Co3NiF4Br4 (Cm, #8) | r²SCAN+rVV10 | mean distance from Co to its 3 nearest neighbours: 2.075 Å | mean distance from Ni to its 3 nearest neighbours: 2.056 Å